[r2SCAN] cubic GaAs, interstitial O (O_i), uncharged (remark: its structure depends on the supercell's size): d(O–As) to the closest As atom = 1.76 angstrom, d(O–Ga) to the closest Ga atom = 1.84 angstrom, O–Ga distance to the 2nd nearest Ga atom = 2.90 angstrom, O–As distance to the 2nd nearest As atom = 2.92 angstrom, O–Ga distance (3rd nearest Ga atom) = 3.20 angstrom
[optB88-vdW//rev-vdW-DF2] H-loss step CH3CH2CH2CH* → CH3CH2CH2C* + H* on the ScSi(010) slab (Sc/Si-terminated, bulk cell edges c < a < b) (remark: not checked against measurements; the program warned about an electronic state): reaction energy relative to isolated adsorbed species, without coadsorbate interactions = -0.23 eV
[RPBE//rev-vdW-DF2] formation of cyclo[C(O)CCHCHCCHCHCH2]* and H* from cyclo[C(O)CCHCH2CCHCHCH2]* on the Rh(211) facet: forward activation barrier from the adsorbed reactant = 0.82 eV
[harmonic transition-state theory on optB88-vdW//rev-vdW-DF2] the reaction Ti(CH3CH(CH3)O)(CH3C(CH3)O)* → Ti(CH3CH(CH3)O)* + CH3C(CH3)O* on N/Ti-terminated TiN(100) (remark: the same calculation in rev-vdW-DF2 missed its lab check on barriers): base-10 logarithm of the forward reaction rate constant in s⁻¹ at 200 °C = -12.4, base-10 logarithm of the forward reaction rate constant in s⁻¹ at 300 °C = -7.5, base-10 logarithm of the forward reaction rate constant in s⁻¹ at 400 °C = -4.0, common logarithm of the rate constant of the back reaction in s⁻¹ per site, at 300 °C and unit coverages = 9.7
[r2SCAN+rVV10] Mo(110), with half a layer of O in threefold hollows (2×1), B atom (bonded to 4 H and B; 1.9 Å above the adsorbate-free surface's top heavy atom) of intact adsorbed B2H6, coverage 0.89 per nm² (remark: at best metastable, as a reacted form is lower): smallest bond length d(B–H) = 1.18 angstrom, longest B-H bond distance = 1.31 angstrom, r(B-B) = 1.73 angstrom
[r2SCAN+rVV10] SiO2(101) (α-cristobalite, OSiMe3: 2.4 nm⁻², OH: 2.4 nm⁻²), N atom (in a molecule with no bond to the surface; bonded to 2 H and C; accepting an H bond from O, donating 2 H bonds to O) of intact adsorbed aniline, coverage 0.61 × 10¹⁴ cm⁻² (remark: one of several forms of this termination): smallest bond length d(N–H) = 1.01 angstrom, longest N-H bond distance = 1.02 angstrom, length of the N–C bond = 1.41 angstrom, H···A hydrogen-bond length (accepted from O) = 1.85 angstrom, minimum hydrogen–acceptor distance in hydrogen bonds donated to oxygen = 2.11 angstrom, height above the topmost non-hydrogen atom of the adsorbate-free surface = -1.7 angstrom
[HSE06-D3(BJ)//r2SCAN+rVV10] δ-ZnCl2(100), reaction Zn* + 2 Cl* → Zn vacancy + ZnCl2(g) at a top Zn atom (originally bonded to 4 Cl), 1.82 nm² cell (remark: not checked against measurements): energy cost of releasing the etch product from the surface into the gas phase = 2.62 eV
[HSE06] zinc-blende Si0.5Ge0.5 (F-43m), Hg incorporated on the Si sublattice (Hg_Si), ordered alloy, total magnetic moment 3 μB for q = +1 and 2 μB for q = 0 (remark: the spin is unsure; such barriers missed their lab check, and real ones can be far lower): Eb,p (classical, CC diagram, q = 0 before capture) = 0.00 eV, Marcus-theory energy barrier to hole capture, initial charge 0 = 0.00 eV